According to DFT (PBEsol), GdRu2GeC [Cmcm] has a magnetic moment of 1.4 Bohr magnetons per atom.